Calculated properties

crystal	theory	remark	result
Bi on W's site in free-standing monolayer 2H-WS2	r2SCAN+rVV10	not checked against measurements	formation energy when neutral (from solid Bi and bcc W) 6.46 eV
Zn atom occupying the B lattice site of a freestanding h-BN single layer	r2SCAN+rVV10	depends on the cell's size; not checked against measurements	formation energy when neutral (from hcp Zn and α-B) 6.83 eV
in-layer Co interstitial defect in free-standing ML 2H-MoTe2	HSE06 hybrid DFT	a hybrid suits the metal reservoir poorly; not checked against measurements	formation energy of the neutral defect relative to hcp Co 1.44 eV
a vacancy of W in free-standing monolayer WSe2 (2H) under 2% biaxial tension	HSE06 hybrid DFT	not checked against measurements	ΔH_f(q = 0) vs bcc W 5.74 eV; zero-charge formation energy in W-rich growth conditions 5.74 eV; zero-charge formation energy in Se-rich growth conditions 3.83 eV